First-principles data

Co2NiAl (No. 160), (11-20) surface plane, film 3.8 angstroms in thickness by r2SCAN => magnetic moment 1.08 μB/atom
EuHBr (No. 129), (100) surface plane, film 10.1 angstroms in thickness by HSE06 => magnetic moment 2.33 μB/atom
CeLuGa2O6 (No. 155) by HSE06 => magnetic moment 0.10 μB/atom
Mn2Co3Al (No. 65), (010) surface plane, film 11.9 angstroms in thickness by PBEsol => magnetic moment 1.37 μB/atom
MnFe2Ni (No. 187) by r2SCAN => magnetic moment 2.47 μB/atom
Fe2CoPdNi2, thin (100)-oriented layer, around 11 Å in thickness, indices relative to the ordered structure's axes, outermost Ni exchanged for Au by r2SCAN => magnetic moment 1.52 μB/atom
HfMnAu4 (No. 123), (101) surface plane, film 9.6 angstroms in thickness by PBEsol => magnetic moment 0.69 μB/atom
EuCl2 (No. 62), (010) surface plane, film 4.4 angstroms in thickness by r2SCAN => magnetic moment 2.33 μB/atom
RhCo (No. 123), (101) surface plane, film 10.5 angstroms in thickness by BEEF-vdW => magnetic moment 1.39 μB/atom
hexagonal Gd2O3 (No. 164), (11-20) surface plane, film 3.7 angstroms in thickness by HISS => magnetic moment 2.80 μB/atom
FeTeO3F (No. 14), (001) surface plane, film 12.3 angstroms in thickness by r2SCAN (remark: not the ground state) => magnetic moment 0.83 μB/atom
Rh2Co3 (No. 166), (10-11) surface plane, film 11.2 angstroms in thickness by optPBE-vdW => magnetic moment 1.27 μB/atom
NbCoGe (No. 186), (11-20) surface plane, film 6.0 angstroms in thickness by r2SCAN => magnetic moment 0.44 μB/atom
Cs2CuMnI5Cl (Fmm2) by r2SCAN => magnetic moment 0.40 μB/atom
Mn2Ga2Ge (No. 164), (10-10) surface plane, film 3.5 angstroms in thickness by HSE06 => magnetic moment 1.48 μB/atom
Cr2Pd2C (No. 166), (10-11) surface plane, film 4.8 angstroms in thickness by PBEsol => magnetic moment 0.35 μB/atom
YFeSi (P4/nmm), (100) surface, 8.0 Å film by PBEsol => magnetic moment 0.21 μB/atom
Pu2O2S (No. 164), (11-20) surface plane, film 7.6 angstroms in thickness by PBEsol => magnetic moment 2.00 μB/atom
CoPt3, thin (111)-oriented layer, about 11 Å thick, with titanium in place of the outermost cobalt by r2SCAN => magnetic moment 0.48 μB/atom
Cr3C2 (R-3c), (0001) surface, 4.5 Å film by r2SCAN (remark: doubtful) => magnetic moment 0.62 μB/atom
Co3Si, thin (100)-oriented layer, about 8 Å thick, with nickel in place of the outermost cobalt by PBEsol => magnetic moment 0.45 μB/atom
CoCu2Al3 (P3m1), (11-20) surface, 8.2 Å film by LDA => magnetic moment 0.09 μB/atom
Cr4Ga (No. 87), (100) surface plane, film 9.5 angstroms in thickness by PBEsol (remark: doubtful) => magnetic moment 0.05 μB/atom
Mg4MnCd3S4Te4 (No. 8) by r2SCAN => magnetic moment 0.31 μB/atom
Al2VO5 (No. 63) by N12 => magnetic moment 0.12 μB/atom
MnPdP (No. 129) by r2SCAN => magnetic moment 0.68 μB/atom
FeSn, thin (10-11)-oriented layer, with a thickness of about 8 Å by r2SCAN => magnetic moment 1.32 μB/atom
Heusler TiCo2Sn (No. 225), (110) surface plane, film 6.4 angstroms in thickness by LDA => magnetic moment 0.00 μB/atom
Cs4RuO4 (I4/m), (100) surface, 8.5 Å film by HISS (remark: not the ground state) => magnetic moment 0.22 μB/atom
GdLa2O3, thin (10-10)-oriented layer, around 9 Å in thickness, indices relative to the ordered structure's axes, outermost La exchanged for Y by PBEsol => magnetic moment 1.21 μB/atom
Cs2SrMnBr6 (No. 164) by SOGGA => magnetic moment 0.50 μB/atom
CoPt4Ni (P4/mmm), (110) surface, 7.7 Å film by AM05 => magnetic moment 0.61 μB/atom